First-principles data

orthorhombic Cs₄Si₃Se₃ (Fmm2, no. 42) / AM05 / average DOS within approximately ±0.2 eV of the Fermi level 0.271 states/eV per atom
monoclinic Sc₃Ga₂Al₃N₈ (Pm, no. 6) / SCAN / electron effective mass 0.31 m₀
fluorite-type CoSi2 (Fm-3m), at 15 GPa / LDA (VWN) / average DOS within approximately ±0.2 eV of the Fermi level 0.314 states/eV per atom / ⟨v_F⟩ 7.929 10⁵ m/s
tetragonal PtHg (P4/mmm, no. 123) / PBEsol / average DOS within approximately ±0.2 eV of the Fermi level 0.283 states/eV per atom / ⟨v_F⟩ 9.858 10⁵ m/s
rhombohedral KLuS₂ (R-3m, no. 166) / PBEsol / static dielectric constant 12.0
trigonal Ge₃N₄ (P31c, no. 159), ε_biax = +1% in the (0001) plane / PBEsol / strain-induced change in total energy 2.740 meV atom⁻¹ / mean in-plane stress σ_∥ (positive = tensile) 3.599 GPa
orthorhombic SbAl₃P₃As (Pmm2, no. 25) / PBEsol / calculated band gap E_g 0.00 eV
zinc-blende SiGe / PBE / calculated band gap E_g 0.61 eV; vs experiment: Si0.5Ge0.5 (alloy, amorphous): optical gap 1.43 eV (film, hydrogenated a-Si,Ge:H, about 50 at.% Ge, magnetron sputtered, Tauc plot)